bare rutile SnO2(110), surface Sn atom (bonded to 5 O, and to O of the adsorbate; 1.5 Å below the adsorbate-free surface's top heavy atom; one of 2 alike) beside reacted HCOOH (split into CHO2 (on Sn) and H (on O)), coverage 0.78 per nm² / r²SCAN+rVV10 (remark: other products may be lower) / shortest Sn–O bond length: 2.05 Å / d_max(Sn–O): 2.07 Å / Sn–O bond length to the adsorbate: 2.14 Å